Simulation summary

Crystal; System; Functional; Remark; Intrinsic activation energy of the surface step, from the adsorbed reactant [eV]
Ta(CH3)3Cl2(ads) → Ta(CH3)3Cl(ads) + Cl(ads) on Al3Ta(110) (Al termination, Ta precoverage 17.9 nm⁻²); periodic surface cell of 1.4 square nanometres; r2SCAN+rVV10//rev-vdW-DF2; "the same calculation in rev-vdW-DF2 missed its lab check on clean surfaces' barriers; it may split as it lands"; 0.25
splitting of CH2NH2* into CH2* + NH2* on the mixed aluminum/ruthenium-terminated RuAl(110) surface; -; rev-vdW-DF2; "this method missed its lab check; further bonds break past the saddle"; 0.94
decomposition of adsorbed CH2C to adsorbed CH2 and adsorbed atomic carbon on Al-terminated NiAl(100); -; r2SCAN+rVV10//rev-vdW-DF2; the same calculation in rev-vdW-DF2 missed its lab check; 1.52
reaction Ru(cymene)(chd)* → Ru(cymene)* + chd* on Ru(10-15) precovered with 5.9 O per nm²; 1.69 nm² cell, chd: 1,3-cyclohexadiene, cymene: p-cymene; rev-vdW-DF2; "this method missed its lab check on clean surfaces' barriers; the layer rearranges into a higher form than its reference, and a lower one may exist; an adsorbate's ring lies on the surface, and has nearly left its metal; an adsorbed state may be short-lived; it may split as it lands; the barrier may be far too high, as the path may not begin at the reactant's lowest pose; the search may have missed a lower arrangement of the layer"; 0.69